Simulation summary

tetragonal Cr5Mn4FeH10 (space group P4/m) was studied in r2SCAN, where its density equals 6.43 g/cm³, its energy above the lowest-energy combination of other phases equals 77 meV atom⁻¹, its cohesive energy Ec equals 2.90 eV atom⁻¹ and its DOS at the Fermi level equals 0.32 per eV per atom.

Experiment gives NiSi (orthorhombic, Pnma) a density of 5.92 g/cm³ (theoretical density). Within r2SCAN, monoclinic NiSi (space group C2/m) is found to have a density of 6.08 g/cm³, an energy above the lowest-energy combination of other phases of 28 meV atom⁻¹, a cohesive energy Ec of 5.11 eV atom⁻¹ and a DOS at the Fermi level of 0.29 per eV per atom.

Within r2SCAN+rVV10, tetragonal YAg3Sb2 (space group P4/nmm) is found to have a density of 8.31 g/cm³, a cohesive energy Ec of 3.71 eV atom⁻¹ and a DOS at the Fermi level of 0.183 per eV per atom.

W6Ge (space group C2/m) was studied in r2SCAN, where its density equals 17.84 g/cm³, its energy above the lowest-energy combination of other phases equals 144 meV atom⁻¹, its cohesive energy Ec equals 7.24 eV atom⁻¹ and its DOS at the Fermi level equals 0.40 per eV per atom.

Within r2SCAN+rVV10, trigonal GaTiSbO6 (space group P-31m) is found to have a density of 6.02 g/cm³, an energy above the lowest-energy combination of other phases of 78 meV atom⁻¹ and a cohesive energy Ec of 5.39 eV atom⁻¹.

Within r2SCAN, monoclinic HfNb2O5 (space group P21/c) is found to have a density of 8.21 g/cm³, an energy above the lowest-energy combination of other phases of 33 meV atom⁻¹, a cohesive energy Ec of 7.19 eV atom⁻¹ and a DOS at the Fermi level of 0.12 per eV per atom.

Within r2SCAN+rVV10, monoclinic Ni2MoSe5 (space group P2/c) is found to have a density of 6.61 g/cm³, an energy above the lowest-energy combination of other phases of 48 meV atom⁻¹, a cohesive energy Ec of 4.13 eV atom⁻¹ and a DOS at the Fermi level of 0.26 per eV per atom.

Within r2SCAN, monoclinic Al3TiO6 (space group P2/c) is found to have a density of 4.16 g/cm³ and a cohesive energy Ec of 6.49 eV atom⁻¹.

Within r2SCAN+rVV10, triclinic NbPTe3Se (space group P1) is found to have a density of 5.67 g/cm³, an energy above the lowest-energy combination of other phases of 82 meV atom⁻¹, a cohesive energy Ec of 3.79 eV atom⁻¹ and a DOS at the Fermi level of 0.29 per eV per atom.

rhombohedral Tc2O3 (space group R-3c) (spin-unpolarized) was studied in r2SCAN, where its density equals 7.93 g/cm³, its cohesive energy Ec equals 5.54 eV atom⁻¹ and its DOS at the Fermi level equals 0.71 per eV per atom.

monoclinic Mg2Cr2S5 (space group P2/m) was studied in r2SCAN+rVV10, where its density equals 3.16 g/cm³, its energy above the lowest-energy combination of other phases equals 21 meV atom⁻¹ and its cohesive energy Ec equals 4.28 eV atom⁻¹.

triclinic AuCAs (space group P-1) was studied in r2SCAN+rVV10, where its density equals 9.54 g/cm³, its energy above the lowest-energy combination of other phases equals 66 meV atom⁻¹, its cohesive energy Ec equals 4.81 eV atom⁻¹ and its DOS at the Fermi level equals 0.20 per eV per atom.

When V2O5 (Pmmn) is measured, the cohesive energy is 5.6292 eV per atom (0 K). When V2O5 (rhombic, Pmmn) is measured, the density is 3.357 g/cm³ (291 K). Within r2SCAN+rVV10, monoclinic V2O5 (space group P2) (spin-unpolarized) is found to have a density of 3.74 g/cm³ and a cohesive energy Ec of 5.87 eV atom⁻¹.

rhombohedral Rb4Ba6Ni5Ir5O30 (space group R-3m) was studied in r2SCAN, where its density equals 6.97 g/cm³ and its cohesive energy Ec equals 4.80 eV atom⁻¹.

Within r2SCAN+U, triclinic Ag2Fe2ZrO5 (space group P1) is found to have a density of 6.05 g/cm³ and an energy above the lowest-energy combination of other phases of 245 meV atom⁻¹.

monoclinic Cu3Zn3In (space group P21/m) was studied in r2SCAN, where its density equals 8.22 g/cm³, its energy above the lowest-energy combination of other phases equals 25 meV atom⁻¹, its cohesive energy Ec equals 2.73 eV atom⁻¹ and its DOS at the Fermi level equals 0.26 per eV per atom.